Calculated properties

| Formula | Case | Theory | Remark | Polarisation-induced change in mean electron barrier Δφn (both interfaces, up state minus down state) [eV] | [E(P↑) − E(P↓)]/A [J m⁻²] |
|---|---|---|---|---|---|
| (0001)-oriented wurtzite Al0.67Sc0.33N sandwiched between bottom Mo(110) and top W(110) in short circuit | 8 cation planes thick, ordered alloy with zigzag chains of the rarer cation, bcc Mo and bcc W strained to fit the film, abrupt single-domain model | LDA on r2SCAN+rVV10 geometries | not checked against measurements | 0.10 | -0.17 |